First-principles data

At the r²SCAN on r²SCAN+rVV10 geometries level, HfS2, P-3m1 phase, with 2.08% of S replaced by Br (6.2 × 10^20 cm^-3) (bulk layered crystal, periodic array of neutral dopants, at the undoped r2SCAN+rVV10 lattice, no spin-orbit coupling) (remark: not checked against measurements) shows a Fermi level above the conduction band edge (undoped host with as many electrons in rigid bands) of 0.112 eV and a density of states at the Fermi level (undoped host with as many electrons in rigid bands) of 9.8e+21 per eV per cm³.

According to r2SCAN meta-GGA, niobium-doped Ga2O3 in the α (R-3c) phase (Nb on 6.25% of Ga sites, 2.6×10²¹ Nb atoms per cm³) (periodic array of neutral dopants, at the undoped r2SCAN lattice, no spin-orbit coupling) (remark: not checked against measurements; the band is ill-defined, so it's taken as rigid; dopant states pin the Fermi level, so the carrier count is an estimate) has a Fermi level above the conduction band edge of 0.252 eV.

According to r2SCAN meta-GGA, GaAlAs2 in the P-4m2 structure with 3.12% substitution of As by S (6.8×10²⁰ cm⁻³) (ordered alloy, periodic array of neutral dopants, at the undoped r2SCAN lattice, no spin-orbit coupling) (remark: not checked against measurements; the sampled k-points may miss some valleys) has a Fermi level above the conduction band edge of 0.450 eV.

According to r2SCAN meta-GGA, GaAs (F-43m) with Zr on 1.56% of the Ga sites (3.4×10²⁰ cm⁻³) (periodic array of neutral dopants, at the undoped r2SCAN lattice, no spin-orbit coupling) (remark: not checked against measurements; dopant states pin the Fermi level, so the carrier count is an estimate) has a Fermi level above the conduction band edge of 0.172 eV.

At the LAK on r²SCAN geometries level, GaSb (F-43m) with Te on 1.56% of the Sb sites (2.7×10²⁰ cm⁻³) (periodic array of neutral dopants, at the undoped r2SCAN+rVV10 lattice, no spin-orbit coupling) (remark: not checked against measurements; the sampled k-points may miss some valleys) shows a Fermi level above the conduction band edge (undoped host with as many electrons in jellium) of 0.348 eV.

At the TASK on r²SCAN geometries level, InSb (F-43m) with Te on 1.56% of the Sb sites (2.3×10²⁰ cm⁻³) (periodic array of neutral dopants, at the undoped r2SCAN+rVV10 lattice, no spin-orbit coupling) (remark: not checked against measurements) shows a Fermi level above the conduction band edge (undoped host with as many electrons in rigid bands) of 0.899 eV and a density of states at the Fermi level (undoped host with as many electrons in rigid bands) of 1.9e+21 per eV per cm³.

At the HSE06 on r²SCAN geometries level, crystalline InGaZnO4 (R3m) at a substitutional Lu doping level of 1.4×10²¹/cm³ (Zn-site fraction 11.1%) (crystal with Ga and Zn in separate layers, periodic array of neutral dopants, at the undoped r2SCAN lattice, no spin-orbit coupling) (remark: not checked against measurements) shows a Fermi level above the conduction band edge (undoped host with as many electrons in jellium) of 1.374 eV.

According to TASK on r²SCAN geometries, cubic SrTiO3 (Pm-3m) doped with Nb on 6.25% of the Ti sites (1.0×10²¹ cm⁻³) (periodic array of neutral dopants, at the undoped r2SCAN lattice, no spin-orbit coupling) (remark: not checked against measurements; forms that distort the whole host were lower) has a Fermi level above the conduction band edge of 0.146 eV.

At the LAK on r²SCAN geometries level, Zn2SnO4 (P4122) with 6.25% Sb substitution for Zn (1.5×10²¹ cm⁻³) (periodic array of neutral dopants, site beside 4 O, at the undoped r2SCAN lattice, site symmetry 2, no spin-orbit coupling) (remark: not checked against measurements) shows a Fermi level above the conduction band edge (undoped host with as many electrons in jellium) of 1.366 eV.

At the TASK on r²SCAN geometries level, BAs (F-43m) with Ge replacing 1.56% of the B atoms (5.7×10²⁰ cm⁻³) (periodic array of neutral dopants, at the undoped r2SCAN lattice, no spin-orbit coupling) (remark: not checked against measurements) shows a Fermi level above the conduction band edge (undoped host with as many electrons in rigid bands) of 0.205 eV and a density of states at the Fermi level (undoped host with as many electrons in rigid bands) of 4.4e+21 per eV per cm³.

At the HSE06 on r²SCAN+rVV10 geometries level, HfS2 (P-3m1) with Cl on 5.56% of the S sites (1.7×10²¹ cm⁻³) (bulk layered crystal, periodic array of neutral dopants, at the undoped r2SCAN+rVV10 lattice, no spin-orbit coupling) (remark: not checked against measurements) shows a Fermi level above the conduction band edge (undoped host with as many electrons in jellium) of 0.185 eV.

According to r2SCAN meta-GGA, β-Ga2O3 (space group C2/m) doped with 3.2×10²¹ cm⁻³ I (5.56% substitution on the O sublattice) (periodic array of neutral dopants, site beside 3 Ga (1 of them tetrahedral), at the undoped r2SCAN lattice, no spin-orbit coupling) (remark: not checked against measurements) has a Fermi level above the conduction band edge (undoped host with as many electrons in rigid bands) of 1.895 eV and a density of states at the Fermi level (undoped host with as many electrons in rigid bands) of 3.6e+21 per eV per cm³.

According to LAK on r²SCAN geometries, InAlP2 (P-4m2) with Se on 1.56% of the P sites (3.4×10²⁰ cm⁻³) (ordered alloy, periodic array of neutral dopants, at the undoped r2SCAN lattice, no spin-orbit coupling) (remark: not checked against measurements) has a Fermi level above the conduction band edge (undoped host with as many electrons in rigid bands) of 0.172 eV and a density of states at the Fermi level (undoped host with as many electrons in rigid bands) of 3.7e+21 per eV per cm³.

According to TASK on r²SCAN geometries, Sb_Ge-doped rutile-type GeO2 (P42/mnm) at 2.08% Ge-site occupancy (7.5×10^20 cm^-3) (periodic array of neutral dopants, at the undoped r2SCAN lattice, no spin-orbit coupling) (remark: not checked against measurements) has a Fermi level above the conduction band edge of 0.799 eV.

According to TASK on r²SCAN geometries, CdTe (F-43m) with I replacing 6.25% of the Te atoms (9.0×10²⁰ cm⁻³) (periodic array of neutral dopants, at the undoped r2SCAN+rVV10 lattice, no spin-orbit coupling) (remark: not checked against measurements) has a Fermi level above the conduction band edge (undoped host with as many electrons in rigid bands) of 1.025 eV and a density of states at the Fermi level (undoped host with as many electrons in rigid bands) of 5.3e+21 per eV per cm³.

At the HSE06 on r²SCAN geometries level, AlP (F-43m) with Te replacing 1.56% of the P atoms (3.8×10²⁰ cm⁻³) (periodic array of neutral dopants, at the undoped r2SCAN lattice, no spin-orbit coupling) (remark: not checked against measurements) shows a Fermi level above the conduction band edge (undoped host with as many electrons in rigid bands) of 0.241 eV and a density of states at the Fermi level (undoped host with as many electrons in rigid bands) of 2.6e+21 per eV per cm³.

At the HSE06 on r²SCAN geometries level, P-4m2 InAlP2 doped with 1.4×10²¹ cm⁻³ Si (12.5% of the In sites) (ordered alloy, periodic array of neutral dopants, at the undoped r2SCAN lattice, no spin-orbit coupling) (remark: not checked against measurements; the sampled k-points may miss some valleys) shows a Fermi level above the conduction band edge (undoped host with as many electrons in jellium) of 0.437 eV.

According to r2SCAN meta-GGA, GaSb (F-43m) with Te on 6.25% of the Sb sites (1.1×10²¹ cm⁻³) (periodic array of neutral dopants, at the undoped r2SCAN+rVV10 lattice, no spin-orbit coupling) (remark: not checked against measurements; the sampled k-points may miss some valleys) has a Fermi level above the conduction band edge (undoped host with as many electrons in jellium) of 0.645 eV.

At the r2SCAN meta-GGA level, Ga-doped MgZnO2 (Pmc2₁), 6.25% Ga_Mg, 1.3×10²¹ cm⁻³ (ordered alloy, periodic array of neutral dopants, at the undoped r2SCAN lattice, no spin-orbit coupling) (remark: not checked against measurements) shows a Fermi level above the conduction band edge (undoped host with as many electrons in rigid bands) of 1.096 eV and a density of states at the Fermi level (undoped host with as many electrons in rigid bands) of 2.3e+21 per eV per cm³.

According to LAK on r²SCAN geometries, the F-43m phase of BP with Sn-for-B substitution at 3.12% of the B positions (doping level 1.3×10²¹ cm⁻³) (periodic array of neutral dopants, at the undoped r2SCAN lattice, no spin-orbit coupling) (remark: not checked against measurements) has a Fermi level above the conduction band edge (undoped host with as many electrons in jellium) of 0.297 eV.

At the r2SCAN meta-GGA level, AlAs (F-43m) with S replacing 1.56% of the As atoms (3.4×10²⁰ cm⁻³) (periodic array of neutral dopants, at the undoped r2SCAN lattice, no spin-orbit coupling) (remark: not checked against measurements) shows a Fermi level above the conduction band edge (undoped host with as many electrons in rigid bands) of 0.218 eV and a density of states at the Fermi level (undoped host with as many electrons in rigid bands) of 2.6e+21 per eV per cm³.

At the HSE06 on r²SCAN geometries level, BAs (F-43m) with Si on 1.56% of the B sites (5.7×10²⁰ cm⁻³) (periodic array of neutral dopants, at the undoped r2SCAN lattice, no spin-orbit coupling) (remark: not checked against measurements) shows a Fermi level above the conduction band edge (undoped host with as many electrons in rigid bands) of 0.205 eV and a density of states at the Fermi level (undoped host with as many electrons in rigid bands) of 4.5e+21 per eV per cm³.

At the LAK on r²SCAN geometries level, GaSb (F-43m) with Te on 3.12% of the Sb sites (5.5×10²⁰ cm⁻³) (periodic array of neutral dopants, at the undoped r2SCAN+rVV10 lattice, no spin-orbit coupling) (remark: not checked against measurements; the sampled k-points may miss some valleys) shows a Fermi level above the conduction band edge (undoped host with as many electrons in jellium) of 0.462 eV.

At the HSE06 on r²SCAN geometries level, BAs (F-43m) with Sn on 3.12% of the B sites (1.1×10²¹ cm⁻³) (periodic array of neutral dopants, at the undoped r2SCAN lattice, no spin-orbit coupling) (remark: not checked against measurements) shows a Fermi level above the conduction band edge (undoped host with as many electrons in jellium) of 0.308 eV.

According to HSE06 on r²SCAN geometries, Zn2SnO4 (P4122) with 6.25% W substitution for Zn (1.5×10²¹ cm⁻³) (periodic array of neutral dopants, site beside 6 O, at the undoped r2SCAN lattice, site symmetry 2, no spin-orbit coupling) (remark: not checked against measurements) has a Fermi level above the conduction band edge (undoped host with as many electrons in rigid bands) of 1.385 eV and a density of states at the Fermi level (undoped host with as many electrons in rigid bands) of 2.2e+21 per eV per cm³.

According to LAK on r²SCAN geometries, Sb-doped anatase TiO2 (I41/amd) with 6.25% of the Ti sites substituted (1.8×10²¹ cm⁻³) (periodic array of neutral dopants, at the undoped r2SCAN lattice, no spin-orbit coupling) (remark: not checked against measurements) has a Fermi level above the conduction band edge (undoped host with as many electrons in jellium) of 0.438 eV.

According to r2SCAN meta-GGA, ZnO (space group P63mc) with 2.08% Ce occupancy of the Zn sites (8.8×10²⁰ Ce atoms per cm³) (periodic array of neutral dopants, at the undoped r2SCAN lattice, site symmetry m, no spin-orbit coupling) (remark: not checked against measurements; another form is close in energy, and other methods may prefer it; the relaxation didn't fully converge) has a Fermi level above the conduction band edge (undoped host with as many electrons in jellium) of 1.064 eV.

According to TASK on r²SCAN geometries, InGaZnO4 (R3m) with Nb on 6.25% of the In sites (7.7×10²⁰ cm⁻³) (crystal with Ga and Zn in separate layers, periodic array of neutral dopants, at the undoped r2SCAN lattice, site symmetry 3m, no spin-orbit coupling) (remark: not checked against measurements; another form is close in energy, and other methods may prefer it; dopant states pin the Fermi level, so the carrier count is an estimate) has a Fermi level above the conduction band edge (undoped host with as many electrons in rigid bands) of 0.824 eV and a density of states at the Fermi level (undoped host with as many electrons in rigid bands) of 1.4e+21 per eV per cm³.

At the LAK on r²SCAN geometries level, SnO2 (P42/mnm) with Br on 1.04% of the O sites (5.7×10²⁰ cm⁻³) (periodic array of neutral dopants, at the undoped r2SCAN lattice, site symmetry mm2, no spin-orbit coupling) (remark: not checked against measurements; another form is close in energy, and other methods may prefer it) shows a Fermi level above the conduction band edge of 0.852 eV.

At the TASK on r²SCAN geometries level, heavily bismuth-doped ZnO (P63mc, 2.78% of the zinc replaced, 1.2×10²¹ dopant atoms/cm³) (periodic array of neutral dopants, at the undoped r2SCAN lattice, no spin-orbit coupling) (remark: not checked against measurements) shows a Fermi level above the conduction band edge of 0.889 eV.

At the LAK on r²SCAN geometries level, SnO2 (P42/mnm) with I on 3.12% of the O sites (1.7×10²¹ cm⁻³) (periodic array of neutral dopants, at the undoped r2SCAN lattice, site symmetry m, no spin-orbit coupling) (remark: not checked against measurements; the host is distorted throughout the cell; another form is close in energy, and other methods may prefer it) shows a Fermi level above the conduction band edge (undoped host with as many electrons in rigid bands) of 1.537 eV and a density of states at the Fermi level (undoped host with as many electrons in rigid bands) of 2.3e+21 per eV per cm³.

At the TASK on r²SCAN geometries level, the F-43m phase of AlAs with S-for-As substitution at 6.25% of the As positions (doping level 1.4×10²¹ cm⁻³) (periodic array of neutral dopants, at the undoped r2SCAN lattice, no spin-orbit coupling) (remark: not checked against measurements) shows a Fermi level above the conduction band edge (undoped host with as many electrons in rigid bands) of 0.521 eV and a density of states at the Fermi level (undoped host with as many electrons in rigid bands) of 4.7e+21 per eV per cm³.